wurtzite gallium nitride (P63mc), H_i-In_Ga complex, net spin 1 μB at charge 0 and 0 μB at charge -1, in a metastable form at charge 0 | HSE06 (remark: one charge is never the lowest (negative U); the pair isn't bound at some charges; such energies were too low in their lab check) | vertical emission energy if radiative (electron capture at charge 0): 0.33 eV | vertical photoionization energy (electron release from charge -1): 2.06 eV | vertical emission energy if radiative (hole capture at charge -1): 1.15 eV | vertical photoionization energy (hole release from charge 0): 2.89 eV
zinc-blende GaAs (F-43m), C on As's site next to a vacancy of As, net spin 1 μB at charge +1 and 0 μB at charge 0 | HISS (remark: one charge is never the lowest (negative U); such values missed their lab check) | vertical emission energy if radiative (electron capture at charge +1): 0.68 eV | vertical photoionization energy (hole release from charge +1): 1.04 eV
ordered Hf0.5Zr0.5O2 (Pc), Cr_Hf, net spin 1 μB at charge +1 and 2 μB at charge 0 | DD-r2SCAN (remark: such values missed their lab check) | vertical emission energy if radiative (electron capture at charge +1): 3.80 eV | vertical photoionization energy (electron release from charge 0): 6.25 eV
C (Fd-3m), Al on C's site next to a vacancy of C, net spin 0 μB at charge +1 and 1 μB at charge 0 | DD-r2SCAN (remark: such values missed their lab check) | vertical emission energy if radiative (electron capture at charge +1): 4.63 eV | vertical photoionization energy (electron release from charge 0): 4.98 eV | vertical emission energy if radiative (hole capture at charge 0): 0.60 eV | vertical photoionization energy (hole release from charge +1): 0.96 eV
rutile tin dioxide (P42/mnm), Hg_Sn, net spin 2 μB at charge 0 and 1 μB at charge -1 | r²SCAN (remark: such energies were too low in their lab check) | vertical emission energy if radiative (electron capture at charge 0): 0.12 eV | vertical photoionization energy (electron release from charge -1): 1.47 eV | vertical emission energy if radiative (hole capture at charge -1): 0.31 eV | vertical photoionization energy (hole release from charge 0): 1.66 eV
monoclinic gallium oxide, V_O-Li_Ga complex, on the Ga site with 6 O neighbours at a mean 2.00 Å and the O site with 3 Ga neighbours at a mean 1.87 Å, net spin 1 μB at charge -1 and 0 μB at charge -2, in a metastable form at charge -1 | HSE06 (remark: one charge is never the lowest (negative U); the host also self-traps holes; such energies were too low in their lab check) | vertical emission energy if radiative (hole capture at charge -2): 1.32 eV | vertical photoionization energy (hole release from charge -1): 4.00 eV
bixbyite In2O3 (Ia-3), Ti on In's site next to a vacancy of In, on the In site with 6 O neighbours at a mean 2.18 Å and the In site with 6 O neighbours at a mean 2.19 Å, net spin 1 μB at charge -1 and 0 μB at charge -2, in a metastable form at charge -1 | HSE06 (remark: one charge is never the lowest (negative U); the host also self-traps holes; such energies were too low in their lab check) | vertical emission energy if radiative (hole capture at charge -2): 0.55 eV
alpha-Al2O3 (R-3c), Te on O's site, net spin 0 μB at charge +6 and 1 μB at charge +5 | HISS (remark: it has rearranged away from the named sites; the same atoms are lower as another defect; an unsure charge correction; such values missed their lab check) | vertical emission energy if radiative (electron capture at charge +6): 5.06 eV | vertical photoionization energy (electron release from charge +5): 9.17 eV | vertical emission energy if radiative (hole capture at charge +5): 0.27 eV | vertical photoionization energy (hole release from charge +6): 4.38 eV
monoclinic hafnium oxide, Ta_Hf-N_O complex, on the O site with 4 Hf neighbours at a mean 2.20 Å, net spin 1 μB at charge -1 and 2 μB at charge -2 | r²SCAN (remark: the pair isn't bound at some charges; one charge would lose its carrier to a band; the host also self-traps holes; such energies were too low in their lab check) | vertical emission energy if radiative (hole capture at charge -2): 4.01 eV
m-zirconia, Se_O, on the O site with 3 Zr neighbours at a mean 2.09 Å, net spin 1 μB at charge +1 and 0 μB at charge 0 | HSE06 (remark: it has rearranged away from the named sites; one charge is never the lowest (negative U); such energies were too low in their lab check) | vertical emission energy if radiative (electron capture at charge +1): 2.03 eV | vertical photoionization energy (electron release from charge 0): 4.27 eV
beta-Si3N4 (P63/m), B on Si's site next to C on N's site, on the N site with 3 Si neighbours at a mean 1.73 Å, net spin 0 μB at charge 0 and 1 μB at charge -1 | HISS (remark: such values missed their lab check) | vertical emission energy if radiative (electron capture at charge 0): 0.78 eV | vertical photoionization energy (electron release from charge -1): 5.57 eV | vertical emission energy if radiative (hole capture at charge -1): 1.06 eV | vertical photoionization energy (hole release from charge 0): 5.85 eV
4H-silicon carbide, V_C-P_Si complex, on the hexagonal site of Si and the quasi-cubic site of C, net spin 1 μB at charge 0 and 0 μB at charge -1 | HSE06 (remark: such energies were too low in their lab check) | vertical emission energy if radiative (electron capture at charge 0): 0.19 eV | vertical photoionization energy (electron release from charge -1): 1.27 eV | vertical emission energy if radiative (hole capture at charge -1): 1.87 eV | vertical photoionization energy (hole release from charge 0): 2.95 eV
zinc-blende boron arsenide, Cr_B, net spin 3 μB at charge 0 and 4 μB at charge -1 | DD-r2SCAN (remark: such values missed their lab check) | vertical emission energy if radiative (electron capture at charge 0): 0.53 eV | vertical photoionization energy (electron release from charge -1): 0.85 eV | vertical emission energy if radiative (hole capture at charge -1): 1.03 eV | vertical photoionization energy (hole release from charge 0): 1.35 eV
cubic Y2O3 (Ia-3), vacancy of Y, on the Y site with 6 O neighbours at a mean 2.28 Å, net spin 2 μB at charge +1 and 1 μB at charge 0 | DD-r2SCAN (remark: such values missed their lab check) | vertical emission energy if radiative (electron capture at charge +1): 3.71 eV | vertical photoionization energy (electron release from charge 0): 6.34 eV
wurtzite beryllium oxide, Li_Be, net spin 1 μB at charge 0 and 0 μB at charge -1 | HISS (remark: such values missed their lab check) | vertical emission energy if radiative (electron capture at charge 0): 7.71 eV | vertical photoionization energy (hole release from charge 0): 3.13 eV
diamond cubic Si (Fd-3m), Pt on Si's site next to interstitial F, net spin 0 μB at charge +1 and 1 μB at charge 0, in a metastable form at charge 0 | DD-r2SCAN (remark: it has rearranged away from the named sites; such values missed their lab check) | vertical emission energy if radiative (electron capture at charge +1): 0.26 eV | vertical photoionization energy (electron release from charge 0): 0.41 eV | vertical emission energy if radiative (hole capture at charge 0): 0.74 eV | vertical photoionization energy (hole release from charge +1): 0.89 eV